compound & symmetry & case & theory & calculated lowest direct bandgap [eV] & measured \\
\hline
tetragonal BrCsIK & P4mm & biaxially strained by +2% in the (100) plane & GW (G₀W₀@PBE) & 6.149 & - \\
rock-salt cesium chloride & Fm-3m & - & r2SCAN & 5.497 & CsCl (Pm-3m): band gap = 8.1 eV \\
tetragonal Ca3O9Ti2Zr & P4/mmm & - & PBE & 1.854 & - \\
rhombohedral ordered Sc0.5In0.5N & R-3m & - & GW (G₀W₀@PBE) & 3.033 & - \\